B3LYP-D4/C-PCM gives the aqueous cleavage of the Si-O bond of Si(OH)3-OSO2OH (a cluster model of SiO2 in sulfuric acid) by water (helped by H3PO4) (3 further explicit waters, etchant at 1 mol/L, associative path) (remark: this method missed its lab check) a Gibbs energy rise at 25 °C (between the two points that set ωB97M-V's barrier) of 51.9 kJ/mol. B3LYP-D4/C-PCM predicts that the rupture of the Si–N linkage upon HF2⁻ attack on Si(NH2)2F–NHSiH3 (a molecular model of silicon nitride) in aqueous media (plus 6 explicit H2O, etchant conc. 1 M, proceeding associatively) (remark: this method missed its lab check; probably overstates the barrier, as another protonated group would leave first; ωB97M-V's Si-N barriers are far below those from measured etch rates) has a Gibbs energy rise at 25 °C (between the two points that set ωB97M-V's barrier) of 47.2 kJ/mol. B3LYP-D4/C-PCM predicts that the aqueous oxidation of the Ge-H bond of GeH(GeH3)(OH)-H (a cluster model of germanium) by H2O2 (3 further explicit waters, etchant at 1 mol/L, one-step oxidation) (remark: this method missed its lab check; B3LYP-D4 and ωB97M-V disagree, so the saddle may be misplaced; ωB97M-V's barriers for Ge and SiGe are far above those from measured etch rates) has a Gibbs energy rise at 25 °C (between the two points that set ωB97M-V's barrier) of 112.6 kJ/mol. B3LYP-D4/C-PCM gives the aqueous oxidation of the Si-Si bond of SiH3-SiH3 (a cluster model of silicon) by H2SO5 (3 extra waters included explicitly, relative to the preassociated etchant at 1 M, single-step oxidation path) (remark: this method missed its lab check) a Gibbs energy rise at 25 °C (between the two points that set ωB97M-V's barrier) of 114.7 kJ/mol. B3LYP-D4/C-PCM predicts that the aqueous cleavage of the Si-O bond of Si(OH)3-OH by HF with HCl (3 extra explicit H2O, [preassociated etchant] = 1 M, associative mechanism) (remark: this method missed its lab check) has a Gibbs energy rise at 25 °C (between the two points that set ωB97M-V's barrier) of 59.3 kJ/mol. B3LYP-D4/C-PCM predicts that the aqueous cleavage of the Ge-H bond of GeH(GeH3)2-H (a cluster model of germanium) by OH⁻ with N(CH3)4⁺ (direct mechanism with no adduct intermediate, 3 additional explicit waters, preformed etchant complex at 1 mol/L) (remark: this method missed its lab check; rough, as its top isn't a saddle; ωB97M-V's barriers for Ge and SiGe are far above those from measured etch rates) has a Gibbs energy rise at 25 °C (between the two points that set ωB97M-V's barrier) of 129.8 kJ/mol. B3LYP-D4/C-PCM predicts that the cleavage of the Ge–H bond in the Ge(GeH3)2(SiH3)–H cluster model of SiGe by HF2⁻ in aqueous solution (microsolvated by 3 additional H2O, c(etchant) = 1 mol/L, direct path without an adduct) (remark: this method missed its lab check; ωB97M-V's barriers for Ge and SiGe are far above those from measured etch rates) has a Gibbs energy rise at 25 °C (between the two points that set ωB97M-V's barrier) of 139.1 kJ/mol. B3LYP-D4/C-PCM gives the aqueous cleavage of the Si-O bond of Si(OH)2-O in the ring Si(OH)2O(Si(OH)2O)3 (a cluster model of SiO2) by H3PO4 (plus 3 explicit H2O, etchant conc. 1 M, proceeding associatively) (remark: this method missed its lab check) a Gibbs energy rise at 25 °C (between the two points that set ωB97M-V's barrier) of 78.6 kJ/mol. B3LYP-D4/C-PCM gives the aqueous cleavage of the Si-O bond of Si(CH3)3-OSi(CH3)2(OSi(CH3)3) by acid hydrolysis with H3O⁺ (microsolvated by 3 additional H2O, c(etchant) = 1 mol/L, direct path without an adduct) (remark: this method missed its lab check; probably too high, as the hydronium must stay beside the bond) a Gibbs energy rise at 25 °C (between the two points that set ωB97M-V's barrier) of 94.3 kJ/mol. B3LYP-D4/C-PCM predicts that the aqueous cleavage of the Si-O bond of SiF2-O in the ring SiF2O(SiH2O)2 (a cluster model of strained SiO2) by water (helped by H3PO4) (3 further explicit waters, etchant at 1 mol/L, associative path) (remark: this method missed its lab check) has a Gibbs energy rise at 25 °C (between the two points that set ωB97M-V's barrier) of 50.1 kJ/mol. B3LYP-D4/C-PCM gives the aqueous cleavage of the Si-O bond of Si(OH)3-OC2H5 (a cluster model of deposited SiO2) by acid hydrolysis with H3O⁺ (plus 3 explicit H2O, etchant conc. 1 M, proceeding associatively) (remark: this method missed its lab check; probably too high, as the hydronium must stay beside the bond) a Gibbs energy rise at 25 °C (between the two points that set ωB97M-V's barrier) of 75.2 kJ/mol. B3LYP-D4/C-PCM gives the aqueous cleavage of the Si-O bond of Si(CH=CH2)(OH)2-OSiH3 (a cluster model of a low-k film or a silane's monolayer) by H3PO4 (3 further explicit waters, etchant at 1 mol/L, associative path) (remark: this method missed its lab check) a Gibbs energy rise at 25 °C (between the two points that set ωB97M-V's barrier) of 85.6 kJ/mol. B3LYP-D4/C-PCM gives the aqueous cleavage of the In-N bond of In(OH)F(H2O)-NHIn(OH)2(H2O) (a cluster model of InN) by HF (3 further explicit waters, etchant at 1 mol/L, a path on which the metal first binds the new group) (remark: this method missed its lab check; the metal has fewer neighbors than in many solids, so may react far more easily than its film; the metal may hold too few waters; ωB97M-V's barriers on metals are below measured ones; forms with a further bridge, which can be much lower, were left out) a Gibbs energy rise at 25 °C (between the two points that set ωB97M-V's barrier) of 65.6 kJ/mol. B3LYP-D4/C-PCM predicts that the aqueous oxidation of the Si-Si bond of Si(OH)-Si under the dimer of a nine-atom cage cut from Si(100) and capped with H (a cluster model of silicon) by HO2⁻ (3 further explicit waters, etchant at 1 mol/L, multistep oxidation) (remark: this method missed its lab check) has a Gibbs energy rise at 25 °C (between the two points that set ωB97M-V's barrier) of 39.2 kJ/mol. B3LYP-D4/C-PCM gives the aqueous cleavage of the B-O bond of B(OH)2-OSi(OH)3 (a cluster model of borosilicate glass) by HF2⁻ with NH4⁺ (3 extra explicit H2O, [preassociated etchant] = 1 M, associative mechanism) (remark: this method missed its lab check) a Gibbs energy rise at 25 °C (between the two points that set ωB97M-V's barrier) of 28.5 kJ/mol. B3LYP-D4/C-PCM predicts that Ge-O bond breaking by HCl(aq) in GeO2 modeled as a Ge(OGeH3)(OH)2-OGeH3 cluster (3 extra explicit H2O, [preassociated etchant] = 1 M, associative mechanism) (remark: this method missed its lab check) has a Gibbs energy rise at 25 °C (between the two points that set ωB97M-V's barrier) of 18.8 kJ/mol.